{"compound": "hexagonal Ag2K", "space_group": "P6_3/mmc", "method": "DFT-r2SCAN", "calculated band-gap energy [eV]": 0.00}
{"compound": "(010)-oriented orthorhombic Li2FrAs surface", "space_group": "Pmmn", "system": "7.0 Å film", "method": "HISS", "calculated band-gap energy [eV]": 1.25}
{"compound": "Ru2WTa3", "system": "(101) thin film, about 9 Å thick ({310} on the underlying cubic axes), with Co for the outermost Ru", "method": "N12", "remark": "doubtful", "E_vac − E_F [eV]": 4.08}
{"compound": "triclinic Cu2C3S3", "space_group": "P-1", "system": "boron atom occupying a carbon lattice site (site 3 of 3), 1 in 12", "method": "DFT-r2SCAN", "near-Fermi-level density of states (DOS, window half-width ≈ 0.4 eV) [states/eV per atom]": 0.234}
{"compound": "(100)-oriented tetragonal InPt2Pu2 surface", "space_group": "P4/mbm", "system": "7.6 Å film", "method": "DFT-r2SCAN", "remark": "not the ground state", "near-Fermi-level density of states (DOS, window half-width ≈ 0.2 eV) [states/eV per atom]": 1.157, "spin polarisation in the vicinity of the Fermi level [%]": 58.80, "highest spin moment of any atom [μ_B]": 5.402}
{"compound": "(110)-oriented tetragonal SnRuSc2 surface", "space_group": "P4/mmm", "system": "4.5 Å film", "method": "DFT-HSE06", "remark": "doubtful: it includes the strain energy of another functional's geometry", "E_surf [J/m2]": 1.41}
{"compound": "monoclinic Sn2CdPbTe4", "space_group": "P2/m", "system": "neutral lead vacancy, 32-atom cell, from the pure elements", "method": "DFT-PBEsol", "defect formation energy [eV]": 1.17}
{"compound": "NiAu7", "space_group": "Fm-3m", "method": "DFT-r2SCAN", "remark": "doubtful", "near-Fermi-level density of states (DOS, window half-width ≈ 0.4 eV) [states/eV per atom]": 0.471}
{"compound": "Fe3O4", "space_group": "Amm2", "system": "Al substituting for Fe (site 1 of 2), 1 in 18", "method": "DFT-r2SCAN", "substitution energy [eV]": -3.03}
{"compound": "V6Mo2Mn", "space_group": "C2/m", "method": "MS-B86bl", "near-Fermi-level density of states (DOS, window half-width ≈ 0.2 eV) [states/eV per atom]": 0.999}
{"compound": "(100)-oriented orthorhombic Ni2CaP4 surface", "space_group": "Fddd", "system": "6.4 Å film", "method": "DFT-r2SCAN", "near-Fermi-level density of states (DOS, window half-width ≈ 0.2 eV) [states/eV per atom]": 0.482}
{"compound": "pyrite-type GeN2", "system": "oxygen atom occupying a nitrogen lattice site, 1 in 16", "method": "evGW0@r2SCAN", "calculated largest E_g near the Fermi energy [eV]": 1.988, "calculated HOMO-LUMO energy gap ΔE_HL [eV]": 1.988}
{"compound": "Ba2CaPd3O6", "space_group": "Fmmm", "system": "Ga substituting for Pd (site 2 of 2), 1 in 6", "method": "WC", "calculated HOMO-LUMO energy gap ΔE_HL [eV]": 0.534}
{"compound": "(110)-oriented tetragonal NiMn2Cr surface", "space_group": "P4/mmm", "system": "4.1 Å film", "method": "DFT-PBEsol", "remark": "doubtful", "near-Fermi-level density of states (DOS, window half-width ≈ 0.2 eV) [states/eV per atom]": 0.810, "spin polarisation in the vicinity of the Fermi level [%]": -29.30, "highest spin moment of any atom [μ_B]": 2.996}
{"compound": "(10-10)-oriented hexagonal Rh3Ru surface", "space_group": "P6_3/mmc", "system": "9.3 Å film", "method": "DFT-HSE06", "E_vac − E_F [eV]": 5.04}
{"compound": "monoclinic IrLa2NaO6", "space_group": "P2_1/c", "system": "neutral oxygen vacancy (site 3 of 3), 40-atom cell", "method": "N12", "remark": "doubtful: the moment doesn't fit the electron count, so bands are partly filled on this k-mesh", "total spin magnetic moment of the cell [μ_B]": 2.397, "highest spin moment of any atom [μ_B]": 0.934}